Task: estimate the r²SCAN result for a neutral V_Pt center in BaPt2P3 (space group P21/c, No. 14) (2b position, fractional coordinates (0.5, 0, 0), platinum-rich conditions).
Answer: unrelaxed defect formation energy 2.11 eV and change in total magnetization 0.0 μB

Q: What does DD-RSH-CAM give for a Cu_i center in t-Se?
A: The (+1/0) donor level above the valence band is 1.16 eV, the donor ionization energy (+1/0) is 0.46 eV, the acceptor ionization energy (0/-1) is 1.33 eV, the (0/-1) acceptor level below the conduction band is 0.29 eV, the (-1/-2) double acceptor level above the valence band is 1.58 eV and the (-1/-2) double acceptor level below the conduction band is 0.05 eV.

Q: What does r²SCAN give for the (110) face of Sc6Sn2O (space group Fm-3m, No. 225) (outermost layer 4 Sc, subsurface Sc2Sn2O)?
A: The work function Φ is 3.14 eV.

Task: estimate the r²SCAN result for the (10-10) face of La3ZnAlS7 (space group P63, No. 173) (outermost layer half a plane of Zn, subsurface S, from the bulk band edges).
Answer: E_vac − E_VBM 5.79 eV

Q: What does r2SCAN+rVV10 with HSE06 band edges give for a Pm_Bi center in BiSb3Te6 (space group Cm, No. 8) (in the growth limit that most favours this defect)?
A: The formation energy E_f of the defect with charge 0 for a Fermi level at the top of the valence band is 0.75 eV.

Q: What does r2SCAN with HSE06 band edges give for a V_Bi center in Sr2Bi2O5 (space group P21/m, No. 11) (2e (0.62, 0.25, 0.04), under optimal growth conditions for forming this defect)?
A: The formation energy E_f of the defect with charge -3 for a Fermi level at the top of the valence band is 9.88 eV.

Q: What does r2SCAN+U give for a statistically disordered mixed crystal of Ni0.5Cu0.5Nb2O6 (space group Pbcn, No. 60)?
A: The enthalpy of formation is -2.58 eV per atom.

Task: estimate the r2SCAN with HSE06 band edges result for Hf on Zn's site in zinc-blende ZnSe (space group F-43m) (remark: further charges may be stable).
Answer: photoluminescence linewidth at 300 K for recombination of a valence-band hole with the defect in charge state +1 0.29 eV

Task: estimate the r2SCAN with HSE06 band edges result for a Zr_La center in LaZnSbO (space group P4/nmm, No. 129).
Answer: no. of unpaired electrons for defect charge +1 0.00 and no. of unpaired electrons for defect charge 0 1

Task: estimate the HSE result for a statistically disordered mixed crystal of Pt0.952Mo0.048S2 (space group P-3m1, No. 164).
Answer: calculated energy band gap 1.09 eV

Task: estimate the r2SCAN with HSE06 band edges result for a Cl_S center in HP2-SiS2 (atomic position 4e: 0.41, 0.14, 0.58).
Answer: photoluminescence linewidth at 300 K for recombination of a valence-band hole with the defect in charge state 0 0.58 eV

Q: What does HSE give for the (11-26) face of MgTi2(PO4)3 (space group R-3c, No. 167) (outermost layer O, subsurface O and 4 O, from the bulk band edges)?
A: The conduction band minimum below the vacuum level is 4.74 eV.

Q: What does r²SCAN give for the (01-12) surface of AgBiO3 (space group R-3) (ending in O over O and Ag)?
A: The change in distance of the outermost O atoms from the slab midplane on relaxation is 0.40 angstrom.

Task: estimate the r2SCAN+U on a learned potential's paths result for O vacancy diffusion in CoPtO2 delafossite (path: the easiest).
Answer: activation barrier for hopping 4.57 eV

Q: What does r²SCAN give for Ga on Si's site next to S on O's site in alpha-quartz SiO2 (space group P3221)?
A: The E_bind (positive if bound) for Ga_Si⁺¹ + S_O⁺¹ → (Ga_Si-S_O)⁺² is 3.06 eV, the E_bind (positive if bound) for Ga_Si⁰ + S_O⁺¹ → (Ga_Si-S_O)⁺¹ is 2.36 eV, the E_bind (positive if bound) for Ga_Si⁻¹ + S_O⁺¹ → (Ga_Si-S_O)⁰ is 2.01 eV and the E_bind (positive if bound) for Ga_Si⁻¹ + S_O⁰ → (Ga_Si-S_O)⁻¹ is 0.73 eV.

Q: What does r²SCAN give for the (100) face of BaMg4Zn (space group Pmma, No. 51) (outermost layer Mg, subsurface Mg and BaMgZn)?
A: The work function Φ is 3.39 eV.

Task: estimate the HSE result for the (01-11) face of Na2(NH3)2B12H12 (space group P-3m1, No. 164) (outermost layer half a plane of H, subsurface half a plane of H and H2B, from the bulk band edges).
Answer: conduction band minimum below the vacuum level 1.37 eV

Q: What does r2SCAN+rVV10 with HSE06 band edges give for a Cl_Se center in GeAsSe (space group C2/m, No. 12) (remark: further charges may be stable)?
A: The (+1/-1) transition level above the valence band is 0.62 eV and the (+1/-1) transition level below the conduction band is 0.46 eV.

Task: estimate the r2SCAN with HSE06 band edges result for a C_N center in InGa3N4 (space group P3m1, No. 156) (1b: 1/3, 2/3, 0.44, μ_i fixed by equilibrium with the host's decomposition phases) (remark: further charges may be stable).
Answer: formation energy E_f of the defect with charge 0 for a Fermi level at the top of the valence band 3.60 eV and formation energy E_f of the defect with charge -1 for a Fermi level at the top of the valence band 4.06 eV

Task: estimate the r²SCAN result for the Ga_Hf-Al_Hf complex in HfZrO4 (space group Pc, No. 7) (ordered arrangement of the alloy atoms) (remark: the host may rearrange around Al_Hf–Ga_Hf(0)).
Answer: E_bind (positive if bound) for Al_Hf⁰ + Ga_Hf⁰ → (Al_Hf-Ga_Hf)⁰ 1.26 eV

Q: What does r2SCAN+rVV10 give for the (101) face of Cs2WS4 (space group Pnma, No. 62) (outermost layer Cs, subsurface 2 S and S)?
A: The change in distance of the outermost Cs atoms from the slab midplane on relaxation is -0.33 angstrom.

Q: What does r2SCAN+U give for the (011) face of blödite-type Na2Ni(SO4)2·4H2O (outermost layer half a plane of O, subsurface half a plane of O, half a plane of O and Na)?
A: The Ni magnetic moment (topmost sites, within atomic spheres) is 1.73 μB.

Q: What does r²SCAN give for the (001) surface of Sc4Pt5In (space group P4/mmm) (ending in half a plane of In over Pt)?
A: The surface energy is 1.10 J/m2.

Q: What does r²SCAN give for a statistically disordered mixed crystal of B0.967Cr0.033As (space group F-43m, No. 216)?
A: The enthalpy of formation is -0.06 eV per atom.

Task: estimate the r2SCAN+rVV10 result for a statistically disordered mixed crystal of Sn0.952W0.048S2 (space group P-3m1, No. 164).
Answer: mean first-shell distance R for Sn–S pairs 2.57 angstrom and mean first-shell distance R for W–S pairs 2.45 angstrom

Task: estimate the r2SCAN with HSE06 band edges result for a S_i center in Be2SeS (space group I-42d, No. 122).
Answer: (+2/+1) double donor level above the valence band 0.40 eV, (+2/+1) double donor level below the conduction band 3.29 eV, (+1/0) donor level above the valence band 0.59 eV, donor ionization energy (+1/0) 3.10 eV, (0/-2) transition level above the valence band 3.43 eV and (0/-2) transition level below the conduction band 0.26 eV

Q: What does HSE give for a statistically disordered mixed crystal of Bi1.5La0.5O2Te (space group I4/mmm, No. 139)?
A: The calculated minimum of E_c(k) − E_v(k) over the k-points evaluated is 1.97 eV and the calculated bandgap bowing coefficient b is -0.46 eV.

Task: estimate the r2SCAN+rVV10 with HSE06 band edges result for a V_Zn center in Cd2ZnTe2Se (space group Cmc21, No. 36) (in the growth limit that most favours this defect) (remark: further charges may be stable).
Answer: formation energy E_f of the defect with charge +3 for a Fermi level at the top of the valence band 2.02 eV, formation energy E_f of the defect with charge 0 for a Fermi level at the top of the valence band 1.60 eV, formation energy E_f of the defect with charge -1 for a Fermi level at the top of the valence band 1.99 eV and formation energy E_f of the defect with charge -2 for a Fermi level at the top of the valence band 2.71 eV

Q: What does r²SCAN give for the (101) surface of Rb3MnH5 (space group I4/mcm) (ending in half a plane of H over H and Rb, from the bulk band edges)?
A: The E_vac − E_VBM is 4.43 eV.

Task: estimate the r2SCAN with HSE06 band edges result for interstitial O in Sc2WO6 (space group P42/mnm) (remark: further charges may be stable).
Answer: (0/-2) transition level above the valence band 1.98 eV and (0/-2) transition level below the conduction band 1.96 eV

Task: estimate the HSE result for the (010) face of Ca5Sn2As6 (space group Pbam, No. 55) (outermost layer Ca, subsurface As, from the bulk band edges).
Answer: conduction band minimum below the vacuum level 1.94 eV

Q: What does r2SCAN+rVV10 give for Se and Sn on each other's sites in alpha-SnSe (space group Pnma) (charge: 0)?
A: The formation energy of a pair of neighbouring anti-site defects is 2.97 eV.